Relaxed structures from a DFT study of these cases:
- a Si vacancy with added 3 H near the interface of SiO2 on the polar faces of 4H-SiC
- a Si vacancy near the interface of SiO2 on the polar faces of 4H-SiC

They can include metastable forms and reference structures, such as a clean host or a free molecule. Learned potentials proposed many of the starting structures, and made any amorphous part.

A periodic cell (C91H11O63Si119, net moment 1 μB), relaxed in r2SCAN:
284
Lattice="11.0972 0 0 -0.4268 11.089 0 -0.8096 0.6209 25.9901" pbc="T T T"
C 4.062 4.615 0.491
C 4.934 1.608 0.61
C 3.169 7.618 0.63
C 7.947 1.034 0.72
C 1.874 2.37 0.743
C 0.963 5.291 0.714
C 6.149 6.852 0.697
C 8.264 9.021 0.69
C 2.306 10.549 0.742
C 10.839 0.102 0.751
C 9.998 3.043 0.767
C 7.022 3.88 0.774
C 9.172 6.057 0.806
C 0.172 8.279 0.793
C 5.296 9.801 0.768
Si 3.62 2.877 1.208
Si 2.747 5.839 1.154
Si 6.583 2.163 1.337
Si 5.73 5.119 1.292
Si 7.843 7.314 1.345
Si 4.871 8.075 1.332
Si 1.884 8.808 1.334
Si 7.021 10.313 1.259
Si 4.024 11.028 1.344
Si 1.447 0.65 1.367
Si 0.592 3.568 1.368
Si 8.725 4.308 1.383
Si -0.236 6.575 1.425
Si 9.971 9.49 1.368
Si 9.62 1.356 1.478
C 3.604 2.884 3.143
C 2.734 5.831 3.112
C 1.449 0.658 3.248
C 6.574 2.141 3.224
C 0.599 3.599 3.248
C 5.711 5.103 3.19
C 7.858 7.311 3.228
C 4.862 8.063 3.212
C 1.886 8.796 3.223
C 9.981 9.512 3.249
C 7.016 10.303 3.181
C 4.017 11.026 3.226
C 9.582 1.379 3.315
C 8.718 4.347 3.255
C -0.24 6.562 3.279
Si 3.165 1.168 3.844
Si 5.289 3.376 3.832
Si 2.322 4.113 3.805
Si 7.42 5.586 3.85
Si 4.428 6.332 3.817
Si 1.478 7.062 3.841
Si 6.573 8.563 3.832
Si 6.151 0.419 3.852
Si 0.19 1.887 3.909
Si 8.278 2.623 3.88
Si 10.426 4.835 3.884
Si 9.563 7.796 3.883
Si 3.586 9.298 3.856
Si 0.598 10.018 3.872
Si 8.706 10.742 3.89
C 6.143 0.409 5.745
C 5.285 3.373 5.733
C 2.316 4.116 5.721
C 7.417 5.589 5.742
C 4.426 6.335 5.721
C 1.466 7.066 5.738
C 6.564 8.559 5.731
C 3.156 1.164 5.75
C 0.174 1.891 5.786
C 8.271 2.623 5.762
C 10.417 4.843 5.764
C 9.559 7.8 5.767
C 3.578 9.297 5.751
C 0.592 10.023 5.768
C 8.698 10.748 5.772
Si 1.451 0.662 6.398
Si 9.552 1.388 6.384
Si 6.559 2.13 6.37
Si 3.584 2.885 6.377
Si 0.612 3.622 6.377
Si 8.701 4.353 6.37
Si 5.701 5.104 6.354
Si 2.733 5.835 6.374
Si -0.243 6.572 6.37
Si 7.837 7.322 6.365
Si 4.856 8.061 6.366
Si 1.876 8.791 6.384
Si 9.981 9.525 6.399
Si 6.988 10.271 6.394
Si 4.009 11.018 6.383
C 8.699 4.35 8.248
C 5.692 5.107 8.238
C -0.246 6.578 8.249
C 7.828 7.33 8.242
C 1.441 0.666 8.292
C 9.546 1.386 8.256
C 6.549 2.124 8.252
C 3.577 2.882 8.279
C 0.61 3.626 8.261
C 2.72 5.835 8.272
C 4.848 8.062 8.258
C 1.865 8.793 8.274
C 9.973 9.531 8.287
C 6.982 10.278 8.284
C 4 11.017 8.281
Si 6.959 3.855 8.834
Si 9.128 6.109 8.83
Si 7.842 0.916 8.922
Si 4.851 1.65 8.925
Si 1.873 2.397 8.921
Si 10.005 3.098 8.858
Si 3.996 4.608 8.909
Si 1.016 5.346 8.92
Si 6.124 6.831 8.886
Si 3.147 7.561 8.91
Si 0.154 8.298 8.91
Si 8.256 9.047 8.922
Si 5.279 9.78 8.925
Si 2.295 10.518 8.907
Si 10.392 11.258 8.918
C 10.015 3.083 10.724
C 6.946 3.849 10.689
C 9.12 6.111 10.677
C 7.841 0.92 10.819
C 1.865 2.405 10.833
C 3.993 4.612 10.822
C 1.005 5.345 10.847
C 6.113 6.829 10.776
C 3.143 7.564 10.8
C 0.136 8.294 10.81
C 8.245 9.045 10.82
C 5.272 9.784 10.82
C 2.282 10.52 10.8
C -0.715 11.262 10.821
C 4.844 1.655 10.856
Si 8.695 4.349 11.11
Si 1.424 0.668 11.401
Si 6.578 2.16 11.444
Si 5.731 5.098 11.374
Si -0.318 6.564 11.432
Si 7.818 7.3 11.392
Si 1.847 8.786 11.403
Si 9.949 9.533 11.439
Si 3.991 10.995 11.436
Si 9.536 1.413 11.483
Si 3.562 2.902 11.477
Si 0.561 3.618 11.47
Si 2.724 5.852 11.461
Si 4.862 8.067 11.494
Si 6.97 10.274 11.522
C 8.711 4.295 12.835
C 7.968 7.104 13.216
C 1.426 0.671 13.274
C 5.763 5.083 13.265
C 4.775 8.031 13.334
C 1.808 8.802 13.295
C 9.943 9.556 13.337
C 6.988 10.387 13.332
C 6.564 2.201 13.399
C 3.538 2.917 13.448
C 0.527 3.62 13.442
C 2.741 5.838 13.411
C -0.349 6.545 13.357
C 3.976 10.991 13.369
C 9.555 1.435 13.497
Si 7.595 5.397 13.8
Si 4.54 6.362 13.815
Si 6.157 0.413 13.857
Si 3.117 1.149 13.891
Si 8.325 2.853 13.902
Si 5.295 3.429 13.931
Si 10.145 4.789 13.875
Si 1.367 7.067 13.912
Si 9.469 7.83 13.927
Si 3.553 9.194 13.855
Si 0.55 10.041 13.862
Si 0.184 1.869 14.007
Si 2.21 4.177 14.049
Si 8.604 10.746 13.993
C 8.661 4.385 15.162
H 1.226 7.163 15.367
O 9.219 7.931 15.536
O 0.795 10.177 15.549
O 5.749 0.617 15.645
O 3.043 0.993 15.574
O 5.444 3.665 15.578
O 5.055 6.275 15.623
O 8.564 10.492 15.642
H 4.758 0.709 15.723
O 0.492 1.626 15.677
O 2.034 4.413 15.697
O 3.072 9.001 15.725
H 2.133 9.397 15.689
H 5.483 7.111 15.96
Si 1.598 0.549 16.244
H 8.639 4.439 16.247
Si 8.357 9.037 16.381
Si 5.276 4.875 16.604
O 6.818 8.59 16.655
H 10.471 1.742 17.047
Si 2.415 5.073 17.123
O 2.46 6.695 17.109
Si 6.325 0.949 17.226
O 7.564 1.963 17.218
Si 3.092 8.169 17.252
O 3.935 4.626 17.443
O 4.636 8.128 17.6
O 6.368 5.21 17.721
O 4.997 1.69 17.784
O 9.098 9.044 17.835
O 6.269 10.64 17.845
O 1.365 11.453 17.826
O 10.104 1.547 17.922
O 2.094 9.013 18.172
Si 5.937 9.027 18.196
Si 8.723 2.222 18.356
O 1.545 4.51 18.355
O 8.873 3.83 18.518
O 9.114 6.514 18.719
Si 8.596 8.038 19.003
Si 1.58 10.32 19.011
O 6.986 8.141 19.118
Si 4.639 2.275 19.269
O 3.061 2.588 19.373
Si 5.996 5.093 19.352
Si 8.848 5.124 19.498
O 5.491 3.584 19.613
O 4.988 9.549 19.551
O 8.225 1.506 19.724
Si 1.928 3.679 19.713
H 4.997 6.077 19.751
O 0.18 10.114 19.758
O 2.688 10.639 20.141
O 0.586 2.953 20.249
O 7.375 5.254 20.166
O 5.126 1.121 20.261
O 9.246 8.535 20.386
Si 4.304 10.64 20.473
O 9.931 4.891 20.662
O 2.454 4.68 20.895
Si -0.907 9.731 20.897
Si 8.699 1.19 21.246
Si -0.458 3.595 21.33
O 9.281 11.009 21.298
O 9.541 2.498 21.721
O 1.067 6.711 21.788
O 4.77 10.472 22.029
O 7.386 0.966 22.175
Si 1.674 5.262 22.205
O -0.136 9.094 22.175
O 0.459 4.205 22.537
Si 0.213 7.653 22.798
Si 5.658 11.46 22.976
O 9.967 6.817 23.206
O 2.572 5.495 23.522
O 5.118 1.449 23.682
O 8.826 4.46 24.078
O 1.154 7.876 24.099
O 4.183 3.673 24.209
O 9.725 2.019 24.307
O 5.103 5.983 24.309
O 3.94 8.178 24.269
O 6.671 8.247 24.274
O 2.377 10.11 24.319
O 8.719 10.353 24.327
O 6.187 10.671 24.274
O -0.01 11.252 24.317
O 2.598 1.592 24.357
Si 9.579 5.879 24.462
Si 3.72 5.143 24.61
Si 4.087 2.16 24.695
Si 5.322 7.508 24.821
Si 2.45 8.559 24.779
Si 7.315 9.668 24.826
Si 1.489 11.318 24.889
Si 9.621 11.619 24.879
Si 8.767 3.122 25.029
O 7.392 2.162 25.305
O -0.108 5.651 25.275
O 8.532 6.755 25.346
H 0.977 2.999 25.638
H 6.245 4.491 25.67
H -0.66 8.855 25.688
H 4.458 10.431 25.665

A periodic cell (C91H11O63Si119, charge -1), relaxed in r2SCAN:
284
Lattice="11.0972 0 0 -0.4268 11.089 0 -0.8096 0.6209 25.9901" pbc="T T T"
C 4.06 4.632 0.507
C 4.936 1.629 0.645
C 3.17 7.624 0.635
C 7.958 1.04 0.74
C 0.97 5.299 0.731
C 6.156 6.861 0.704
C 8.273 9.028 0.702
C 10.849 0.111 0.764
C 1.885 2.38 0.759
C 10.011 3.051 0.784
C 7.031 3.889 0.78
C 9.18 6.066 0.818
C 0.181 8.288 0.803
C 5.303 9.813 0.782
C 2.317 10.559 0.758
Si 3.625 2.893 1.239
Si 2.752 5.851 1.18
Si 5.737 5.128 1.304
Si 4.877 8.084 1.344
Si 7.031 10.32 1.281
Si 1.458 0.661 1.386
Si 6.595 2.174 1.358
Si 0.604 3.577 1.39
Si 8.734 4.317 1.399
Si -0.228 6.584 1.442
Si 7.851 7.321 1.361
Si 1.893 8.818 1.351
Si 9.981 9.499 1.384
Si 4.034 11.04 1.369
Si 9.63 1.364 1.501
C 2.748 5.842 3.127
C 6.591 2.151 3.239
C 3.618 2.897 3.162
C 5.725 5.112 3.198
C 7.872 7.32 3.237
C 4.876 8.072 3.221
C 1.902 8.806 3.234
C 7.031 10.312 3.194
C 4.032 11.035 3.243
C 1.466 0.668 3.26
C 9.599 1.387 3.331
C 0.615 3.608 3.262
C 8.732 4.356 3.266
C -0.225 6.572 3.29
C 9.996 9.521 3.26
Si 2.338 4.124 3.829
Si 4.446 6.342 3.836
Si 6.168 0.429 3.873
Si 3.182 1.177 3.867
Si 0.207 1.895 3.929
Si 8.295 2.632 3.901
Si 5.306 3.387 3.853
Si 10.442 4.844 3.901
Si 7.435 5.595 3.867
Si 1.493 7.072 3.861
Si 9.578 7.805 3.9
Si 6.588 8.571 3.851
Si 3.603 9.306 3.877
Si 0.614 10.026 3.89
Si 8.722 10.751 3.909
C 5.308 3.384 5.747
C 2.339 4.126 5.734
C 4.45 6.346 5.733
C 6.586 8.567 5.743
C 6.166 0.418 5.759
C 3.18 1.174 5.764
C 0.197 1.899 5.796
C 8.293 2.633 5.773
C 10.439 4.851 5.773
C 7.438 5.598 5.752
C 1.489 7.075 5.75
C 9.579 7.809 5.777
C 3.603 9.305 5.765
C 0.614 10.031 5.778
C 8.719 10.756 5.784
Si 1.476 0.67 6.417
Si 9.574 1.397 6.4
Si 6.581 2.14 6.393
Si 3.609 2.895 6.4
Si 0.636 3.631 6.393
Si 8.723 4.363 6.388
Si 5.725 5.115 6.38
Si 2.759 5.845 6.395
Si -0.221 6.581 6.388
Si 7.859 7.33 6.386
Si 4.881 8.069 6.394
Si 1.901 8.801 6.404
Si 10.003 9.533 6.418
Si 7.011 10.278 6.418
Si 4.033 11.027 6.409
C 1.472 0.674 8.3
C 9.573 1.395 8.263
C 6.575 2.133 8.264
C 3.608 2.891 8.293
C 0.64 3.633 8.264
C 8.725 4.361 8.254
C 5.722 5.12 8.255
C 2.754 5.844 8.281
C -0.218 6.587 8.256
C 7.855 7.337 8.252
C 4.881 8.069 8.278
C 1.898 8.803 8.283
C 10 9.539 8.296
C 7.009 10.284 8.299
C 4.03 11.025 8.296
Si 7.867 0.924 8.938
Si 1.905 2.406 8.939
Si 10.034 3.111 8.864
Si 6.986 3.864 8.857
Si 4.03 4.617 8.938
Si 1.05 5.353 8.926
Si 9.154 6.119 8.854
Si 6.159 6.841 8.931
Si 3.179 7.571 8.937
Si 0.19 8.307 8.921
Si 8.282 9.047 8.945
Si 2.327 10.526 8.932
Si -0.672 11.27 8.926
Si 4.879 1.657 8.957
Si 5.306 9.787 8.958
C 10.052 3.099 10.718
C 6.978 3.858 10.701
C 9.149 6.124 10.689
C 7.87 0.931 10.825
C 1.903 2.413 10.841
C 4.032 4.618 10.839
C 1.049 5.347 10.829
C 6.157 6.842 10.813
C 3.177 7.575 10.813
C 0.18 8.303 10.809
C 8.281 9.048 10.832
C 5.304 9.792 10.843
C 2.319 10.53 10.815
C -0.675 11.28 10.818
C 4.876 1.659 10.876
Si 8.727 4.362 11.119
Si 1.468 0.678 11.423
Si 5.769 5.113 11.42
Si -0.269 6.558 11.407
Si 1.893 8.799 11.436
Si 9.989 9.547 11.409
Si 9.57 1.435 11.462
Si 6.606 2.172 11.471
Si 3.6 2.908 11.513
Si 0.601 3.629 11.467
Si 2.763 5.862 11.477
Si 7.855 7.311 11.5
Si 7.003 10.275 11.533
Si 4.026 10.999 11.495
Si 4.895 8.073 11.552
C 8.745 4.304 12.839
C 1.471 0.684 13.289
C 5.814 5.097 13.294
C -0.251 6.537 13.323
C 7.966 7.184 13.324
C 1.847 8.819 13.314
C 9.988 9.568 13.304
C 7.031 10.41 13.339
C 6.6 2.207 13.405
C 0.57 3.634 13.423
C 2.78 5.848 13.386
C 4.796 8.046 13.362
C 4.014 10.991 13.402
C 9.607 1.469 13.474
C 3.574 2.922 13.476
Si 9.551 7.788 13.721
Si 7.653 5.454 13.792
Si 8.66 10.801 13.823
Si 6.182 0.42 13.947
Si 8.344 2.878 13.894
Si 10.191 4.79 13.856
Si 4.579 6.376 13.915
Si 1.443 7.081 13.889
Si 0.602 10.052 13.879
Si 3.176 1.139 13.961
Si 0.235 1.896 13.996
Si 5.34 3.439 13.963
Si 2.251 4.203 14.042
Si 3.59 9.19 14.003
H 6.697 8.362 14.971
C 8.728 4.4 15.161
H 1.227 7.185 15.348
O 9.622 7.984 15.547
O 6.039 0.458 15.589
O 2.963 0.983 15.605
O 5.464 3.616 15.614
O 4.761 6.181 15.575
O 0.595 10.204 15.56
O 0.452 1.677 15.683
O 2 4.464 15.682
O 3.302 8.961 15.662
O 8.72 10.554 15.697
H -0.573 8.103 15.903
O 7.005 8.424 15.912
Si 1.538 0.533 16.221
H 8.717 4.447 16.248
Si 8.437 8.993 16.245
H 8.94 11.287 16.38
Si 5.169 4.928 16.505
H 10.392 1.816 16.953
Si 6.091 0.743 17.141
Si 2.403 5.133 17.099
O 2.416 6.751 17.122
Si 3.079 8.242 17.089
O 7.211 1.878 17.431
O 9.704 1.344 17.469
O 3.885 4.597 17.456
O 6.287 5.251 17.641
O 4.722 1.349 17.772
O 4.526 8.175 17.811
O 8.889 8.946 17.77
O 1.176 11.492 17.838
O 6.078 10.423 17.869
O 2.069 9.09 18.06
Si 8.526 2.12 18.308
O 1.486 4.577 18.328
O 8.861 3.698 18.504
Si 5.579 9.068 18.621
O 8.953 6.451 18.702
Si 1.475 10.307 18.936
Si 8.416 7.96 18.985
O 6.813 8.092 19.026
Si 4.494 2.174 19.151
Si 5.874 4.98 19.214
O 2.941 2.571 19.308
O 5.452 3.432 19.376
Si 8.725 5.021 19.459
Si 1.852 3.699 19.648
O 8.29 1.358 19.711
H 4.872 5.899 19.743
O 0.057 10.001 19.66
O 4.88 9.551 19.986
O 7.242 5.113 20.084
O 0.486 2.982 20.171
O 2.506 10.638 20.166
O 4.947 1.154 20.316
O 9.071 8.538 20.328
O 9.796 4.86 20.65
Si 4.057 10.743 20.677
Si -0.984 9.664 20.849
O 2.409 4.629 20.881
Si 8.683 1.129 21.261
Si -0.533 3.584 21.296
O 9.267 10.951 21.345
O 9.498 2.458 21.717
O 1.044 6.672 21.767
O 7.333 0.907 22.147
O -0.192 9.015 22.098
Si 1.642 5.221 22.187
O 4.513 10.64 22.229
O 0.4 4.185 22.496
Si 0.206 7.616 22.782
Si 5.62 11.513 23.052
O 9.962 6.792 23.21
O 2.527 5.478 23.514
O 5.222 1.569 23.807
O 8.83 4.457 24.097
O 1.157 7.886 24.064
O 4.13 3.698 24.231
O 9.752 2.03 24.314
O 5.073 5.996 24.308
O 3.937 8.189 24.275
O 6.672 8.252 24.281
O 2.368 10.107 24.33
O 8.716 10.371 24.336
O 6.18 10.664 24.29
O 0 11.255 24.33
O 2.635 1.577 24.362
Si 9.582 5.874 24.483
Si 3.682 5.169 24.62
Si 4.088 2.199 24.753
Si 5.319 7.515 24.831
Si 2.444 8.558 24.784
Si 7.319 9.673 24.843
Si 1.499 11.321 24.91
Si 9.632 11.628 24.895
Si 8.791 3.122 25.053
O 7.436 2.146 25.327
O -0.099 5.665 25.288
O 8.536 6.76 25.355
H 0.992 3.012 25.654
H 6.253 4.496 25.676
H -0.649 8.864 25.698
H 4.462 10.444 25.679

A periodic cell (C91H11O63Si119, charge -1), relaxed in r2SCAN:
284
Lattice="11.0972 0 0 -0.4268 11.089 0 -0.8096 0.6209 25.9901" pbc="T T T"
C 4.055 4.628 0.506
C 4.93 1.625 0.645
C 3.165 7.62 0.635
C 7.953 1.036 0.74
C 0.964 5.295 0.731
C 6.151 6.857 0.704
C 8.268 9.024 0.702
C 10.844 0.108 0.763
C 1.879 2.376 0.758
C 10.006 3.047 0.784
C 7.026 3.885 0.78
C 9.175 6.062 0.818
C 0.176 8.284 0.803
C 5.298 9.81 0.782
C 2.312 10.556 0.757
Si 3.62 2.89 1.239
Si 2.747 5.847 1.18
Si 5.732 5.124 1.304
Si 4.872 8.081 1.343
Si 7.025 10.316 1.281
Si 1.453 0.657 1.385
Si 6.59 2.17 1.358
Si 0.599 3.573 1.39
Si 8.729 4.313 1.399
Si -0.233 6.581 1.441
Si 7.846 7.317 1.361
Si 1.888 8.814 1.351
Si 9.976 9.495 1.384
Si 4.028 11.036 1.368
Si 9.625 1.36 1.501
C 2.742 5.838 3.127
C 6.586 2.147 3.239
C 3.613 2.893 3.162
C 5.72 5.108 3.198
C 7.867 7.316 3.237
C 4.87 8.069 3.221
C 1.896 8.802 3.234
C 7.025 10.308 3.194
C 4.027 11.031 3.242
C 1.46 0.664 3.26
C 9.594 1.384 3.331
C 0.61 3.604 3.262
C 8.727 4.352 3.265
C -0.231 6.568 3.29
C 9.991 9.517 3.26
Si 2.333 4.12 3.829
Si 4.44 6.338 3.836
Si 6.162 0.425 3.873
Si 3.177 1.174 3.866
Si 0.202 1.891 3.928
Si 8.29 2.628 3.9
Si 5.301 3.383 3.853
Si 10.437 4.84 3.901
Si 7.429 5.591 3.867
Si 1.488 7.068 3.861
Si 9.572 7.801 3.9
Si 6.583 8.567 3.851
Si 3.598 9.303 3.877
Si 0.609 10.023 3.89
Si 8.717 10.747 3.909
C 5.303 3.38 5.747
C 2.334 4.122 5.734
C 4.444 6.342 5.733
C 1.483 7.071 5.75
C 6.58 8.563 5.743
C 6.16 0.414 5.759
C 3.175 1.17 5.763
C 0.191 1.895 5.796
C 8.287 2.629 5.773
C 10.434 4.847 5.773
C 7.432 5.594 5.751
C 9.574 7.805 5.776
C 3.597 9.301 5.765
C 0.609 10.027 5.778
C 8.713 10.752 5.783
Si 1.471 0.666 6.417
Si 9.569 1.393 6.4
Si 6.575 2.136 6.392
Si 3.603 2.891 6.4
Si 0.631 3.627 6.393
Si 8.717 4.359 6.388
Si 5.72 5.111 6.38
Si 2.753 5.841 6.395
Si -0.227 6.577 6.388
Si 7.853 7.326 6.386
Si 4.875 8.065 6.394
Si 1.896 8.797 6.404
Si 9.997 9.529 6.418
Si 7.005 10.275 6.418
Si 4.028 11.023 6.408
C 1.467 0.67 8.3
C 9.568 1.391 8.263
C 6.569 2.129 8.264
C 3.603 2.887 8.292
C 0.635 3.629 8.264
C 8.72 4.357 8.254
C 5.716 5.116 8.255
C 2.749 5.84 8.281
C -0.224 6.583 8.255
C 7.85 7.333 8.252
C 4.875 8.065 8.278
C 1.892 8.799 8.283
C 9.995 9.535 8.296
C 7.004 10.28 8.299
C 4.024 11.021 8.295
Si 7.861 0.92 8.938
Si 1.9 2.402 8.938
Si 10.028 3.107 8.864
Si 6.98 3.86 8.857
Si 4.024 4.613 8.937
Si 1.044 5.349 8.925
Si 9.148 6.115 8.854
Si 6.154 6.837 8.931
Si 3.174 7.567 8.937
Si 0.184 8.303 8.92
Si 8.277 9.044 8.944
Si 2.322 10.522 8.932
Si -0.678 11.266 8.925
Si 4.874 1.653 8.957
Si 5.3 9.783 8.958
C 10.046 3.095 10.718
C 6.972 3.854 10.701
C 9.144 6.12 10.688
C 7.865 0.927 10.825
C 1.898 2.409 10.841
C 4.027 4.614 10.839
C 1.044 5.343 10.828
C 6.152 6.838 10.813
C 3.171 7.571 10.812
C 0.174 8.299 10.808
C 8.275 9.044 10.832
C 5.298 9.788 10.843
C 2.314 10.526 10.815
C -0.681 11.276 10.817
C 4.87 1.655 10.876
Si 8.722 4.358 11.119
Si 1.463 0.674 11.423
Si 5.763 5.109 11.42
Si -0.274 6.554 11.406
Si 1.888 8.795 11.435
Si 9.983 9.543 11.408
Si 9.565 1.431 11.462
Si 6.601 2.168 11.471
Si 3.595 2.904 11.513
Si 0.596 3.625 11.467
Si 2.758 5.858 11.477
Si 7.849 7.307 11.5
Si 6.998 10.271 11.532
Si 4.021 10.995 11.495
Si 4.889 8.069 11.552
C 8.739 4.3 12.839
C 1.465 0.68 13.289
C 5.808 5.093 13.294
C -0.256 6.532 13.322
C 7.96 7.18 13.323
C 1.841 8.815 13.314
C 9.982 9.563 13.303
C 7.025 10.405 13.338
C 6.594 2.202 13.405
C 0.565 3.63 13.423
C 2.775 5.844 13.386
C 4.79 8.042 13.361
C 4.008 10.986 13.402
C 9.601 1.464 13.474
C 3.569 2.918 13.476
Si 9.546 7.783 13.721
Si 7.647 5.449 13.791
Si 8.654 10.796 13.822
Si 6.177 0.416 13.947
Si 8.338 2.874 13.894
Si 10.185 4.786 13.855
Si 4.573 6.372 13.915
Si 1.437 7.077 13.888
Si 0.597 10.048 13.879
Si 3.171 1.135 13.961
Si 0.229 1.892 13.996
Si 5.335 3.434 13.963
Si 2.245 4.199 14.042
Si 3.584 9.185 14.003
H 6.692 8.357 14.971
C 8.723 4.396 15.161
H 1.222 7.182 15.348
O 9.616 7.978 15.546
O 6.035 0.454 15.589
O 2.958 0.979 15.605
O 5.458 3.612 15.614
O 4.755 6.177 15.575
O 0.589 10.2 15.56
O 0.446 1.673 15.682
O 1.993 4.46 15.682
O 3.296 8.957 15.661
O 8.714 10.549 15.697
H -0.578 8.095 15.902
O 6.999 8.419 15.912
Si 1.532 0.529 16.221
H 8.711 4.443 16.248
Si 8.431 8.988 16.244
H 8.934 11.283 16.379
Si 5.163 4.923 16.505
H 10.386 1.812 16.95
Si 6.085 0.739 17.141
Si 2.397 5.129 17.099
O 2.41 6.747 17.122
Si 3.072 8.237 17.089
O 7.204 1.874 17.432
O 9.697 1.341 17.465
O 3.879 4.593 17.455
O 6.281 5.247 17.641
O 4.715 1.345 17.77
O 4.52 8.171 17.811
O 8.884 8.941 17.769
O 1.17 11.488 17.838
O 6.071 10.418 17.869
O 2.063 9.086 18.059
Si 8.521 2.116 18.307
O 1.481 4.573 18.328
O 8.856 3.694 18.503
Si 5.573 9.064 18.622
O 8.947 6.447 18.703
Si 1.469 10.303 18.936
Si 8.411 7.956 18.985
O 6.807 8.088 19.025
Si 4.488 2.17 19.149
Si 5.868 4.975 19.214
O 2.935 2.567 19.308
O 5.446 3.427 19.376
Si 8.719 5.016 19.459
Si 1.846 3.694 19.648
O 8.287 1.353 19.71
H 4.865 5.894 19.744
O 0.052 9.997 19.66
O 4.874 9.546 19.987
O 7.236 5.108 20.084
O 0.48 2.978 20.171
O 2.5 10.634 20.166
O 4.942 1.149 20.314
O 9.065 8.535 20.328
O 9.79 4.856 20.65
Si 4.052 10.738 20.676
Si -0.99 9.66 20.849
O 2.403 4.624 20.881
Si 8.678 1.125 21.261
Si -0.539 3.58 21.296
O 9.262 10.947 21.346
O 9.492 2.454 21.717
O 1.039 6.668 21.767
O 7.327 0.903 22.146
O -0.197 9.01 22.098
Si 1.637 5.217 22.187
O 4.507 10.638 22.229
O 0.394 4.181 22.496
Si 0.201 7.612 22.782
Si 5.615 11.51 23.051
O 9.957 6.788 23.21
O 2.521 5.473 23.515
O 5.217 1.565 23.807
O 8.824 4.453 24.097
O 1.152 7.882 24.064
O 4.125 3.694 24.231
O 9.746 2.026 24.314
O 5.067 5.992 24.308
O 3.932 8.185 24.275
O 6.666 8.248 24.281
O 2.362 10.103 24.33
O 8.711 10.368 24.336
O 6.174 10.659 24.289
O -0.005 11.252 24.33
O 2.63 1.573 24.362
Si 9.577 5.87 24.483
Si 3.676 5.165 24.619
Si 4.083 2.195 24.753
Si 5.314 7.511 24.831
Si 2.438 8.555 24.784
Si 7.314 9.669 24.843
Si 1.494 11.317 24.91
Si 9.627 11.625 24.895
Si 8.786 3.118 25.053
O 7.43 2.142 25.327
O -0.105 5.661 25.288
O 8.531 6.756 25.355
H 0.987 3.008 25.653
H 6.248 4.493 25.676
H -0.654 8.86 25.698
H 4.457 10.441 25.679
